Computed values

DFT (PBE) run on PtGe2 (Pnnm), (100) surface, 14.4 Å film finished: density of states within about 0.2 eV of the Fermi level = 0.446 states/eV per atom
rSCAN run on Co2Fe (P-3m1), (0001)-oriented surface, 18.5 Å film finished: density of states within about 0.2 eV of the Fermi level = 0.872 states/eV per atom, spin polarisation near the Fermi level = -69.35 %, largest spin moment on one atom = 2.860 μB
DFT (PBE) run on PdPtSi2 (Pmc21) finished: density of states within about 0.2 eV of the Fermi level = 0.275 states/eV per atom
DFT (PBE) run on VTa2C3 (Immm), (010)-oriented surface, 4.4 Å film finished: density of states within about 0.2 eV of the Fermi level = 0.410 states/eV per atom
DFT (PBE) run on LiAu3 (Pm-3m), (111)-oriented surface, 6.9 Å film (remark: doubtful) finished: density of states within about 0.2 eV of the Fermi level = 0.430 states/eV per atom
r2SCAN+D4 run on calcium monosilicide, (001) slab, about 10 Å thick (remark: doubtful) finished: density of states within about 0.2 eV of the Fermi level = 0.206 states/eV per atom
DFT-LDA run on 3R-niobium diselenide (R3m) finished: density of states within about 0.2 eV of the Fermi level = 0.853 states/eV per atom, mean Fermi velocity = 2.702 10⁵ m/s
DFT (PBE) run on silver (Fm-3m), (001)-oriented surface, 8.1 Å film finished: density of states within about 0.2 eV of the Fermi level = 0.252 states/eV per atom
DFT (PBEsol) run on ε-iron, (11-20)-oriented surface, 7.3 Å film (remark: doubtful) finished: density of states within about 0.2 eV of the Fermi level = 2.208 states/eV per atom
DFT (PBEsol) run on PdNiSi2 (Pmmn), (010) surface, 6.6 Å film finished: density of states within about 0.2 eV of the Fermi level = 0.309 states/eV per atom
DFT-LDA run on HfSeTe (P3m1), 2D sheet, 3 layers finished: density of states within about 0.2 eV of the Fermi level = 0.229 states/eV per atom
DFT (PBEsol) run on C14 Be2V (P63/mmc), (10-10) surface, 7.5 Å film finished: density of states within about 0.2 eV of the Fermi level = 0.650 states/eV per atom
DFT (PBEsol) run on FeSi-type BeAu finished: density of states within about 0.2 eV of the Fermi level = 0.254 states/eV per atom
DFT (PBE) run on orthorhombic chromium monoboride, (001)-oriented surface, 7.3 Å film (remark: doubtful) finished: density of states within about 0.2 eV of the Fermi level = 1.017 states/eV per atom
DFT (PBE) run on NbTiSi4 (F222), (110)-oriented surface, 6.3 Å film finished: density of states within about 0.2 eV of the Fermi level = 0.629 states/eV per atom
PBE+D3(BJ) run on TaSTe (R3m), 2D sheet, 1 layer finished: density of states within about 0.2 eV of the Fermi level = 0.777 states/eV per atom